Relaxed structures from a DFT study of the aqueous cleavage of the Si-Si bond of Si(OH)3-Si(SiH3)(GeH3)2 (a cluster model of SiGe) by HF2⁻; 3 further explicit waters

They can include metastable forms and fragments. Learned potentials proposed many of the starting structures.

The reactants' complex (2 F, 2 Ge, 19 H, 6 O and 3 Si atoms, charge -1, singlet), relaxed in B3LYP-D4 in a continuum of water:
32
pbc="F F F"
O 0.421 0.915 -1.884
Si 0.553 -0.588 -1.207
O 2.101 -1.122 -1.173
O -0.223 -1.632 -2.202
Si -0.384 -0.581 0.944
Si -2.72 -0.671 0.825
Ge 0.414 -2.484 2.154
Ge 0.187 1.375 2.198
F 1.901 2.838 -1.012
F 3.675 2.304 0.326
O -2.668 -0.899 -3.077
O -2.159 1.717 -2.437
O 3.617 -0.3 0.868
H -1.219 1.519 -2.208
H 2.679 -0.838 -0.411
H -1.14 -1.405 -2.513
H -3.303 -0.791 2.189
H -3.18 -1.836 0.023
H -3.269 0.563 0.201
H 0.194 -3.788 1.357
H -0.303 -2.631 3.513
H 1.927 -2.345 2.43
H -0.619 1.407 3.516
H -0.142 2.662 1.413
H 1.685 1.397 2.563
H 2.809 2.565 -0.323
H -2.619 0.064 -2.852
H -3.386 -1.254 -2.531
H 0.987 1.658 -1.527
H -2.578 1.941 -1.592
H 3.646 0.68 0.743
H 3.117 -0.44 1.687

The products' complex (2 F, 2 Ge, 19 H, 6 O and 3 Si atoms, charge -1, singlet), relaxed in B3LYP-D4 in a continuum of water:
32
pbc="F F F"
O 0.204 -1.846 -2.802
Si -0.464 -0.373 -2.837
O -1.813 -0.252 -1.939
O 0.593 0.827 -2.564
Si -0.33 1.013 1.145
Si -0.213 3.027 -0.041
Ge -2.564 0.726 1.948
Ge 1.201 1.05 2.979
F -0.936 -0.122 -4.364
F 0.254 -3.095 -0.624
O 2.672 0.366 -0.963
O -2.193 -2.325 -0.28
O 2.256 -1.89 0.495
H 0.24 -2.372 -1.934
H -2.014 -0.981 -1.288
H 1.368 0.652 -1.958
H -1.214 3.08 -1.138
H 1.139 3.276 -0.604
H -0.52 4.136 0.905
H -2.775 -0.707 2.489
H -3.595 0.961 0.824
H -2.868 1.717 3.091
H 1.123 -0.26 3.793
H 0.88 2.22 3.934
H 2.655 1.22 2.49
H 0.014 -0.14 0.285
H 3.473 0.22 -1.489
H 2.549 -0.47 -0.44
H -1.259 -2.678 -0.306
H -2.357 -2.092 0.646
H 1.49 -2.385 0.086
H 3.004 -2.504 0.46

An intermediate (2 F, 2 Ge, 19 H, 6 O and 3 Si atoms, charge -1, singlet), relaxed in B3LYP-D4 in a continuum of water:
32
pbc="F F F"
O -0.982 -1.573 1.316
Si 0.228 -1.497 0.137
O 0.984 -2.898 -0.397
O -0.95 -1.684 -1.161
Si 0.99 0.645 -0.486
Si -0.037 2.235 0.891
Ge 3.342 0.867 -0.115
Ge 0.564 1.281 -2.752
F 1.473 -1.404 1.47
F -0.516 -2.581 -3.335
O -2.979 0.161 -1.361
O 0.329 -0.844 3.827
O -3.315 -0.158 1.327
H 0.978 -0.955 3.1
H 1.769 -3.117 0.125
H -1.664 -1.005 -1.227
H 0.53 3.599 0.692
H 0.144 1.882 2.327
H -1.5 2.321 0.631
H 3.673 0.979 1.391
H 3.924 2.123 -0.806
H 4.116 -0.353 -0.665
H -0.942 1.454 -3.053
H 1.112 0.232 -3.746
H 1.248 2.627 -3.09
H -3.137 0.646 1.838
H -3.187 0.181 -0.394
H -2.554 1.011 -1.551
H -0.669 -1.428 2.23
H 0.182 0.113 3.875
H -0.684 -2.189 -2.392
H -2.467 -0.67 1.353

An intermediate (2 F, 2 Ge, 19 H, 6 O and 3 Si atoms, charge -1, singlet), relaxed in B3LYP-D4 in a continuum of water:
32
pbc="F F F"
O 2.286 -2.05 0.705
Si 1.049 -2.555 1.614
O -0.404 -2.32 0.888
O 0.983 -1.963 3.113
Si -0.093 1.174 -1.207
Si 0.297 2.784 -2.873
Ge 0.533 -0.768 -2.492
Ge -2.473 0.963 -1.539
F 1.247 -4.143 1.776
F 1.334 0.581 3.272
O -2.245 -0.618 2.032
O 2.625 0.576 0.894
O -0.583 1.348 2.057
H 0.275 1.021 2.63
H -0.435 -2.286 -0.085
H 1.116 -0.978 3.242
H 1.756 2.99 -3.131
H -0.226 4.131 -2.483
H -0.303 2.502 -4.216
H -0.028 -2.091 -1.884
H 2.067 -0.998 -2.568
H 0.044 -0.806 -3.97
H -2.968 0.864 -3.013
H -3.062 -0.297 -0.841
H -3.267 2.156 -0.933
H 2.478 -1.065 0.706
H -1.668 -1.296 1.606
H -2.931 -0.428 1.371
H 1.884 0.908 0.338
H 2.286 0.682 1.814
H -0.293 1.383 1.09
H -1.282 0.597 2.087

An intermediate (2 F, 2 Ge, 19 H, 6 O and 3 Si atoms, charge -1, singlet), relaxed in B3LYP-D4 in a continuum of water:
32
pbc="F F F"
O 2.285 0.595 1.325
Si 1.336 1.822 1.815
O 0.249 1.252 2.887
O 0.659 2.701 0.642
Si 0.783 -1.452 -0.919
Si -1.161 -1.971 -2.131
Ge 2.089 -3.361 -1.59
Ge 1.698 0.139 -2.485
F 2.359 2.818 2.557
F -2.818 0.155 1.207
O -2.211 2.222 2.992
O -0.938 -1.072 1.965
O -1.564 1.882 -0.544
H 1.842 -0.112 0.791
H -0.639 1.711 2.973
H -0.185 2.393 0.201
H -2.142 -0.844 -2.144
H -0.962 -2.336 -3.57
H -1.898 -3.129 -1.535
H 1.593 -4.683 -0.936
H 2.133 -3.667 -3.118
H 3.581 -3.245 -1.167
H 1.779 -0.325 -3.97
H 0.906 1.475 -2.527
H 3.153 0.551 -2.121
H -1.976 -0.438 1.537
H -2.6 1.585 2.358
H -2.313 3.09 2.572
H -0.367 -1.268 1.168
H -0.434 -0.375 2.451
H -2.066 1.27 0.034
H -2.17 2.619 -0.717
